FeCoPdNi in P2/m; EAM (force field); lowest optical phonon at the zone centre (negative if imaginary) 85.74 cm⁻¹
Li2 S1 Se3 V2 in No. 156; DFT-PBEsol; volume 15.9 Å³ per atom
Cd1 Ge1 Se4 Zn1 in No. 82, -4.5% equibiaxial strain in (001); PBEsol+D3; mean electron effective mass 0.12 electron masses
Ag1 Au1 Sc1 in No. 123; DFT (LDA); formation energy -0.66 eV per atom
F12 Ni1 Ta2 in No. 2; DFT-PBEsol; largest spin moment on one atom 1.763 μB
Al1 Cu1 S1 Se1 in No. 7, 50% unlike-species pairs, P1 ordering; AM05; mean electron effective mass 0.18 electron masses
C3H3BrN2O3 in No. 11, -1% equibiaxial strain in (001); DFT (LDA); calculated band gap 3.08 eV
PtSiS in Pca21; DFT (r2SCAN); formation energy -0.83 eV per atom
Be6 Cd1 Hg1 Se8 in No. 216; hybrid DFT (HSE06); density 5.228 g/cm³; mean distance to the nearest neighbour 2.316 Å; lattice constant a 10.83 Å; mean distance from the Se site to its first shell of neighbours 2.320 Å
C1 Hf1 Si1 W1 in No. 160; DFT (LDA); mean Fermi velocity 3.541 10⁵ m/s
Cr1 O8 Rb1 S2 in No. 147, in the KCrS2O8 lattice; DFT-PBEsol (remark: doubtful); mean electron effective mass 6.92 electron masses
Ca4 Cu4 S1 Se4 Te1 in No. 2; hybrid DFT (HSE06); calculated smallest direct gap 2.056 eV
Hf2N2Se in P63/mmc; mBJ; mean electron effective mass 0.45 electron masses
SnCl3Br in Pmn21, at 1 GPa; r2SCAN+D3(BJ); volume 29.4 Å³ per atom
C8H6N2O2Te4 in No. 2, under an applied pressure of 1.5 GPa; r2SCAN+D3(BJ); density of states within about 0.4 eV of the Fermi level 0.067 states/eV per atom
As2 Cs1 O8 Ta1 in No. 12, (010) biaxial strain, ε∥ = +1%, ε⊥ = 0; DFT (r2SCAN); calculated smallest direct gap 3.653 eV
C12H10Cl2HgN2O4 in No. 2; HSE06+D3; calculated band gap 3.68 eV
Co1 Ta2 W1 in No. 166; MVS; density of states within about 0.2 eV of the Fermi level 0.983 states/eV per atom; mean Fermi velocity 2.991 10⁵ m/s
Li1 S2 V1 in No. 12; LAK (remark: doubtful: it includes the strain energy of another functional's geometry); formation energy -1.32 eV per atom
C4H6Cl10Sn4 in No. 2; rVV10; bulk modulus 13 GPa
Al3 La4 in No. 148; hybrid DFT (HSE06); density of states within about 0.4 eV of the Fermi level 0.773 states/eV per atom
Al5 Au1 Mn4 in No. 123; PET-OMat-S (machine-learned potential); volume 13.9 Å³ per atom
Cd1 P2 Pb1 in No. 115; DFT (LDA); calculated band gap 0.00 eV
Li1 Nb1 O6 Sc2 in No. 146; DFT (LDA); formation energy -3.40 eV per atom